Calculated properties

r2SCAN+rVV10 gives BiIn2Se4 (space group P4/nnc) a hole mass (in the ab plane) of 1.2 m_e and a hole mass (along c) of 5.2 m_e.

r²SCAN gives K2LiNbO4 (space group C2/m) a hole mass (along b) of 17 m_e, a hole mass (at 9° from the normal to the ab plane) of 20 m_e and a hole mass (at 9° from a) of 36 m_e.

r2SCAN+rVV10 predicts that MoS4Se2W2 (space group P3m1) has a hole mass (in the ab plane) of 0.71 m_e and a hole mass (along c) of 2.5 m_e.

r2SCAN+rVV10 gives Cl6IrRbSr (space group P312) a hole mass (in the ab plane) of 12 m_e and a hole mass (along c) of 4.0 m_e.